| Crystal | Symmetry | Theory | Formation energy [eV/atom] |
|---|---|---|---|
| B<sub>2</sub>CO | Pmn2<sub>1</sub> | r2SCAN | -1.00 |